According to r²SCAN+D3(BJ), Li₃BrICl (Cc, #9) has a computed electronic band gap of 5.1 eV.
At the HSE06 hybrid DFT level, MgSe (Pmmn, #59) shows a computed electronic band gap of 3.6 eV. When MgSe (zinc blende, F-43m) is measured, the band gap is 4.05 eV (300 K).